Calculated properties

compound	case	theory	remark	result
the reaction Al(C2H5)(acac)* → Al(acac)* + C2H5* on Al-terminated NiAl(100)	acac: acetylacetonate	optB88-vdW//rev-vdW-DF2	this method puts whole depositions too far uphill	reaction energy at infinite separation of the adsorbed species 0.54 eV
Si(100) 2×1 with both atoms of every dimer bearing one Br	etch step (*Si)2SiBr2 + HBr(g) → (*Si)SiBr3 + *SiH (HBr breaking the Si-Si back bond; once the site has reacted with 1 Br2), 1.18 nm² supercell	r2SCAN+rVV10	not checked against measurements; includes the strain of a crowded layer; one ligand starts as a bridge to another atom; other bonds change too	E(product) − E(separated reactants) 0.39 eV; ΔE_rxn (separated reactants → product, most favourable site found) -0.40 eV
HCOOH* → HCOO* + H* on Rh(111) precovered with 3.0 PF₃/nm²	supercell area of 1.01 nm²	RPBE//rev-vdW-DF2	not checked against measurements	reaction energy at infinite separation of the adsorbed species -0.37 eV
CN_ad → Cad + N_ad on the (111) surface of Pt	-	optB88-vdW//rev-vdW-DF2	not checked against measurements	reaction energy at infinite separation of the adsorbed species -0.03 eV
the reaction ZrI4* → ZrI3* + I* on Al-terminated D023-ZrAl3(110)	-	rev-vdW-DF2	this method puts whole depositions too far uphill	reaction energy at infinite separation of the adsorbed species 0.07 eV
InP (110) surface, no adsorbates	etch step ClF3(g) → ClF2 (on 2 In) + F (on 1 P) (ClF3 breaking its Cl-F bond), 1.47 nm² supercell	rev-vdW-DF2//r2SCAN+rVV10	not checked against measurements	E(product) − E(separated reactants) -4.54 eV
TiSi₂(131) surface step TiF₄(ad) → TiF₃(ad) + F(ad) (Strukturbericht C54, Si/Ti-terminated, cell edges a < b < c)	-	rev-vdW-DF2	this method puts whole depositions too far uphill	reaction energy at infinite separation of the adsorbed species -0.86 eV
adsorbed SiBr₃N(CH₃)₂ splitting into adsorbed N(CH₃)₂ and SiBr₃ on tetragonal MoSi₂(110) with Mo/Si termination	-	rev-vdW-DF2	not checked against measurements; an adsorbate has partly split	reaction energy at infinite separation of the adsorbed species -0.19 eV
decomposition of chemisorbed or physisorbed CH₃C(CH)OH to surface-bound CH₃C(CH)O and H on Co/Si-terminated CoSi₂(110)	-	r2SCAN+rVV10//rev-vdW-DF2	not checked against measurements	reaction energy at infinite separation of the adsorbed species -0.86 eV
the reaction CH3CH2OH* → CH3CH2O* + H* on Ir(111) precovered with 2.5 Me-amd per nm²	1.61 nm² cell, Me-amd: N,N'-dimethylacetamidinate	r2SCAN+rVV10//rev-vdW-DF2	not checked against measurements	reaction energy at infinite separation of the adsorbed species 0.04 eV
Al–acac bond scission Al(acac)* → Al* + acac* on the Al/Ru-terminated (110) surface of RuAl	acac: acetylacetonate	RPBE//rev-vdW-DF2	this method puts whole depositions too far uphill	reaction energy at infinite separation of the adsorbed species 1.57 eV
chlorinated (-111)-oriented slab of monoclinic HfO₂ with 9.2 × 10¹⁴ chlorine atoms per cm²	ligand transfer Cl* + Ga(CH3)3 → CH3* + GaCl(CH3)2, which hands CH3 to a top Hf atom (originally bonded to 4 O and 3 Cl), 1.31 nm² supercell	r2SCAN+rVV10	not checked against measurements; a far lower form of the product probably exists; includes the strain of a crowded layer	reaction energy from the separated reactants to the separated products 0.53 eV; reaction energy with products still adsorbed, relative to the separated reactants -0.15 eV; product desorption energy 0.68 eV
H-covered Ge(110) surface, apart from the reacting sites	reaction SiH2CH3* + H* → SiH2* + CH4(g) (elimination from an adsorbed fragment; the group's CH3 leaves with the other site's H) at two bonded surface atoms (Ge-SiH2CH3 and Ge-H), 1.36 nm² supercell	rev-vdW-DF2//r2SCAN+rVV10	not checked against measurements	energy change of reaction to the separated products at the most favorable site identified 1.26 eV
HCOOH* → HCOO* + H* on Ru(10-15) precovered with 5.9 C₂H₅/nm²	supercell area of 1.35 nm²	optB88-vdW//rev-vdW-DF2	not checked against measurements; the layer rearranges into a higher form than its reference, and a lower one may exist; the layer rearranges into a lower form than its reference; the layer has a lower arrangement that the search missed; the search may have missed a lower arrangement of the layer	reaction energy at infinite separation of the adsorbed species -1.07 eV
Si₀.₅Ge₀.₅(100)-(2×1) with one Cl per dimer atom	etch step (*GeCl)(*Si)2SiCl + H(g) → Si-H-Si, with the radical bridging the two atoms whose bond has parted (H• breaking the Si-Si back bond), before the step the site Si has bonds of 2.05 (to Cl), 2.35 and 2.36 (to Si) and 2.47 Å (to Ge), 1.22 nm² slab cell	r2SCAN+rVV10	not checked against measurements; its electronic state is in doubt; one random arrangement of the alloy	E(product) − E(separated reactants) -0.66 eV
β-Si3N4(0001) with 6.0 OH and 6.0 NH per nm²	etch step (*N)2(*NH)Si(OH) + HF(g) + NH3(g) → (*N)(*NH)SiF(OH) + *NH + NH3(g) (HF breaking the Si-N back bond (to *N), with NH3 as the proton's relay), 1.50 nm² cell	RPBE//r2SCAN+rVV10	not checked against measurements; the surface is metastable, as it has a lower form	reaction energy from separated reactants to separated products 0.69 eV; ΔE_rxn (separated reactants → separated products, best site found) 0.01 eV; relative energy of the adsorbed product state (separated reactants = 0) 0.62 eV
bare zinc-blende ZnS(110)	etch step *SH + *SH → *S + H2S(g) (H2S forming from SH and a neighbouring SH; once the site has reacted with 2 HBr), 1.22 nm² cell	HSE06-D3(BJ)//r2SCAN+rVV10	not checked against measurements; the initial surface may have a lower form	reaction energy including product desorption 1.17 eV; reaction energy excluding product desorption 0.11 eV
reaction Al(CH3CH(CH2)CH3)3I* → Al(CH3CH(CH2)CH3)3* + I* on Al/Cu-terminated θ-CuAl2(101)	-	r2SCAN+rVV10//rev-vdW-DF2	this method puts whole depositions too far uphill	reaction energy at infinite separation of the adsorbed species -0.28 eV
the reaction CC(O)CHC(CF)O* → CC(O)CHC(C)O* + F* on Al/Cu-terminated η2-CuAl(001) (axes b < c < a)	-	rev-vdW-DF2	not checked against measurements; the surface itself rearranges	reaction energy at infinite separation of the adsorbed species -2.13 eV
surface reaction Si₃H₈(ads) → SiH₃SiHSiH₃(ads) + H(ads) on Co/Si-terminated CoSi(100) with 13.7 Si adatoms per nm²	supercell area of 1.17 nm²	optB88-vdW//rev-vdW-DF2	not checked against measurements	reaction energy at infinite separation of the adsorbed species -1.12 eV
Ni(N,N,N',N'-tetramethylethylenediamine)Cl₂* + Al(CH₃)₃* → Ni(N,N,N',N'-tetramethylethylenediamine)Cl* + Al(CH₃)₃Cl* on Al-terminated Ni₂Al₃(10-11)	tmeda: tetramethylethylenediamine	r2SCAN+rVV10//rev-vdW-DF2	this method puts whole depositions too far uphill	reaction energy at infinite separation of the adsorbed species -0.29 eV
HCOOH* dissociation to HCO* + OH* on Mo(321) with 1.8 acac/nm² preadsorbed	1.67 nm² cell, acac: acetylacetonate	RPBE//rev-vdW-DF2	not checked against measurements; the layer has a lower arrangement that the search missed	reaction energy at infinite separation of the adsorbed species -1.53 eV
the reaction CH2* → CH* + H* on Si-terminated HfSi(210) (axes b < c < a)	-	RPBE//rev-vdW-DF2	not checked against measurements	reaction energy at infinite separation of the adsorbed species 0.31 eV
amorphous phase of InGaZnO₄	reaction In-O + HCl → In-Cl + H-O of one molecule with one In-O bond, min. found across such bonds	rev-vdW-DF2 on r2SCAN+rVV10 geometries	the same calculation in r2SCAN+rVV10 missed its lab check on reaction energies; a learned potential made the glass; the search is unsure in glasses with a metal; includes a lasting rearrangement of the glass	reaction energy relative to the gas-phase molecule and the pristine glass (negative = exothermic) -0.15 eV